Simulation summary

We ran rev-vdW-DF2 on COOH adsorbed on the Mo/N-terminated (001) surface of β-Mo2N (remark: this method missed its lab check) and found that its formation energy relative to H2O(g), CH4(g) and H2(g) is 0.37 eV. We ran LAK on r²SCAN geometries on an O atom (bonded to 1 In, 1 Ga and 1 Zn; 2.71 Å from the defect) at an O vacancy holding two H (charge 0; as two H on metals; the missing O was bonded to 1 In, 1 Ga and 1 Zn; nearest metals Ga at 1.9 Å, Zn at 2.3 Å, In at 2.5 Å, Ga at 2.8 Å and Ga at 3.1 Å) in a-InGaZnO4 (remark: such values missed their lab check; a learned potential made the glass; includes a lasting rearrangement of the glass) and found that its nuclear quadrupole coupling constant C_Q of ¹⁷O is 5.62 MHz.